Calculated properties

formula	space group	theory	result
Li5RhO4	#10	r2SCAN	effective mass of holes in the b direction 2.2 mₑ; hole effective mass along a direction 15° from [10−1] 3.5 mₑ; hole effective mass along a direction 19° from [101] 7.4 mₑ
KSnSe3	P-1	r2SCAN+rVV10	effective mass of holes at 4° to the c-axis 0.64 mₑ; hole effective mass along a direction 22° from [1−10] 2.6 mₑ; effective mass of holes at 13° to the bc-plane normal 3.3 mₑ
K3Cd2ZnF9	P-3m1	r2SCAN	valence-band hole effective mass within the ab plane 1.2 mₑ; hole mass parallel to the c-axis 1.2 mₑ
SrBi2OsO8	Cmmm	r2SCAN	hole effective mass along [100] 0.22 mₑ; hole mass parallel to the c-axis 0.62 mₑ; effective mass of holes in the b direction 1.2 mₑ
Tl2Se5	#12	r2SCAN+rVV10	effective mass of holes at 8° to the c-axis 0.18 mₑ; effective mass of holes at 8° to the bc-plane normal 1.1 mₑ; effective mass of holes in the b direction 1.1 mₑ
Cs2Al2O(OH)6	#41	r2SCAN	effective mass of holes in the b direction 16 mₑ; hole mass parallel to the c-axis 19 mₑ; hole effective mass along [100] 46 mₑ
C7H9Br4NTi	#41	r2SCAN+rVV10	effective mass of holes in the b direction 6.5 mₑ; hole mass parallel to the c-axis 15 mₑ
KFe(HPO3)2	#186	r2SCAN+U	valence-band hole effective mass within the ab plane 1.4 mₑ
Tl2CaO4	#63	r2SCAN	hole mass parallel to the c-axis 0.75 mₑ; effective mass of holes in the b direction 1.7 mₑ; hole effective mass along [100] 2.3 mₑ
K2In3	#139	r2SCAN	valence-band hole effective mass within the ab plane 0.84 mₑ; hole mass parallel to the c-axis 0.35 mₑ
C12H14ClN3	#2	r2SCAN+rVV10	effective mass of holes at 21° to the a-axis 1.6 mₑ; hole effective mass along a direction 18° from [110] 5.2 mₑ; hole effective mass mh* at 7° from the (001) normal 29 mₑ
FeAs4	#12	r2SCAN	effective mass of holes in the b direction 0.098 mₑ; effective mass of holes at 18° to the a-axis 0.57 mₑ; hole effective mass mh* at 18° from the (001) normal 3.1 mₑ
K2TlPaS4	#10	r2SCAN+rVV10	effective mass of holes at 7° to the c-axis 0.41 mₑ; effective mass of holes in the b direction 0.89 mₑ; effective mass of holes at 7° to the bc-plane normal 3.5 mₑ
Ag3PdSc3O8	#12	r2SCAN	effective mass of holes at 2° to the a-axis 1.4 mₑ; effective mass of holes in the b direction 3.4 mₑ; hole effective mass mh* at 2° from the (001) normal 12 mₑ
Cu2ZnSnS4	I-4	r2SCAN	valence-band hole effective mass within the ab plane 0.90 mₑ; hole mass parallel to the c-axis 0.77 mₑ
KRaCl3	#148	r2SCAN+rVV10	valence-band hole effective mass within the ab plane 13 mₑ; hole mass parallel to the c-axis 11 mₑ
C5H8CuO5	#14	r2SCAN+rVV10	effective mass of holes in the b direction 31 mₑ
ordered LiCdSb0.5P0.5	#160	r2SCAN	valence-band hole effective mass within the ab plane 0.22 mₑ; hole mass parallel to the c-axis 1.1 mₑ
chalcopyrite CdSnP2	#122	r2SCAN+rVV10	valence-band hole effective mass within the ab plane 0.45 mₑ; hole mass parallel to the c-axis 0.31 mₑ
C9H16N2O6	#9	r2SCAN+rVV10	hole effective mass mh* at 17° from the (001) normal 4.6 mₑ; effective mass of holes in the b direction 11 mₑ; effective mass of holes at 17° to the a-axis 14 mₑ
SrGa2O4	P21/c	r2SCAN	hole effective mass along [100] 39 mₑ
KFeO2	#61	r2SCAN+U	hole mass parallel to the c-axis 9.8 mₑ; hole effective mass along [100] 17 mₑ
K2Bi2SnS6	#12	r2SCAN+rVV10	effective mass of holes in the b direction 0.41 mₑ; hole effective mass along [100] 0.78 mₑ; hole effective mass perpendicular to the ab plane 6.5 mₑ
RbTl2Ni2F7	#139	r2SCAN+U	valence-band hole effective mass within the ab plane 1.3 mₑ
ordered K0.25Na0.75F	#65	r2SCAN	hole effective mass along [100] 2.7 mₑ; hole mass parallel to the c-axis 8.8 mₑ; effective mass of holes in the b direction 46 mₑ
LiTiMoO4	#63	r2SCAN+U	effective mass of holes in the b direction 4.1 mₑ; hole mass parallel to the c-axis 4.8 mₑ; hole effective mass along [100] 5.0 mₑ
Tl2PbHfSe4	C2/c	r2SCAN+rVV10	effective mass of holes at 5° to the bc-plane normal 0.20 mₑ; effective mass of holes in the b direction 0.41 mₑ; effective mass of holes at 5° to the c-axis 0.51 mₑ
CsPbCrF6	#74	r2SCAN+U	effective mass of holes in the b direction 4.5 mₑ; hole mass parallel to the c-axis 6.5 mₑ; hole effective mass along [100] 7.1 mₑ
orthorhombic TeF6	-	r2SCAN+rVV10	effective mass of holes in the b direction 7.7 mₑ; hole mass parallel to the c-axis 17 mₑ; hole effective mass along [100] 25 mₑ
RbKTeF6	#143	r2SCAN	valence-band hole effective mass within the ab plane 8.9 mₑ; hole mass parallel to the c-axis 13 mₑ
Rb3MgCd2F9	#164	r2SCAN	valence-band hole effective mass within the ab plane 4.8 mₑ; hole mass parallel to the c-axis 7.9 mₑ
KErIn2I6	#146	r2SCAN+rVV10	valence-band hole effective mass within the ab plane 0.94 mₑ; hole mass parallel to the c-axis 3.3 mₑ